DFT results

amorphous InGaZnO4, Ga atom (neighbours O at 1.89, 1.97, 1.98 and 2.04 Å; H at 1.57 Å; nearest metal Zn at 2.67 Å; 1.57 Å from the defect) at interstitial H (charge -1; as H on metal; nearest metals Ga at 1.6 Å, In at 2.5 Å, In at 2.8 Å, In at 3.1 Å and Ga at 3.2 Å) / LAK ΔSCF on r²SCAN geometries (remark: not checked against measurements; a learned potential made the glass; usually not the lowest form at this charge; without the cell's charged background, about 0.2 eV higher per unit of positive charge) / ΔBE(Ga 2p) relative to the Ga mean in the defect-free film -0.25 eV